Calculated properties

[PET-OMat-S (machine-learned potential)] LiMg3Hf4Co6 (Pm): G_Hill = 35.35 GPa, VRH Young's modulus = 95.30 GPa, Poisson's ratio νH in the Hill approximation = 0.348, vL (polycrystal) = 4.215 km s⁻¹, shear sound speed (polycrystalline) = 2.035 km s⁻¹, Debye temperature from elastic constants = 270.6 K
[DFT (PBEsol)] strontium gold arsenide SrAuAs (P6_3/mmc): G_Hill = 37.14 GPa, VRH Young's modulus = 93.43 GPa, C11 = 154.4 GPa, C12 = 64.64 GPa, C13 = 27.80 GPa, C33 = 77.99 GPa